Calculated properties

At the PBEsol on HSE06 geometries level, Cl on C's site next to Ti on Si's site in 4H-SiC in P63mc (4H polytype, charge 0, spin 1/2, on the quasi-cubic site of C and the quasi-cubic site of Si, about Cs symmetry, nucleus: Ti with 4 C at 1.96 to 2.39 Å, 1 Cl at 2.41 Å and 1 Si at 2.64 Å, part of the defect and with the most spin) (remark: not checked against measurements; the ground state is unsure) shows an e²qQ/h of ⁴⁷Ti of 55.9 MHz.
According to HSE06, a titanium–boron defect pair (Ti_Hf–B_Si) in HfO4Si in #141 (charge 0, spin 1/2, about Cs symmetry, nucleus: Ti with 8 O at 1.98 to 2.28 Å, part of the defect, 2.03 Å from the atom with the most spin) (remark: not checked against measurements; a lower, rearranged state exists) has an e²qQ/h of ⁴⁷Ti of 32.2 MHz and a η_EFG of 0.65.
At the DD-PBE0 on HSE06 geometries level, molybdenum incorporated on the titanium sublattice in rutile O2Ti (charge +1, spin 1/2, about Cs symmetry, nucleus: Ti with 6 O at 1.91 to 2.02 Å, 2.99 Å from the atom with the most spin, mean of 2 alike) (remark: not checked against measurements; its structure isn't quite that of the measured centre) shows an e²qQ/h of ⁴⁷Ti of -17.8 MHz.
According to r²SCAN on HSE06 geometries, a titanium–hafnium defect pair (Ti_Al–Hf_Al) in 2H-AlN (charge -1, spin 3/2, about C1 symmetry, nucleus: Ti with 4 N at 2.07 to 2.18 Å, part of the defect and with the most spin) (remark: not checked against measurements; the ground state is unsure) has an e²qQ/h of ⁴⁷Ti of -19.2 MHz.
According to PBEsol on HSE06 geometries, a zirconium–titanium defect pair (Zr_Hf–Ti_Hf) in monoclinic HfO2 in #14 (charge -1, spin 1/2, about C1 symmetry, nucleus: Ti with 7 O at 2.03 to 2.32 Å, part of the defect and with the most spin) (remark: not checked against measurements) has an e²qQ/h of ⁴⁷Ti of 56.0 MHz.